DFT results

CuTePSe (space group No. 160) by PBEsol -> formation energy per atom 0.11 eV/atom
TbPtAs (space group F-43m) by BEEF-vdW (remark: without LO-TO splitting) -> ω_max(Γ) 144 cm^-1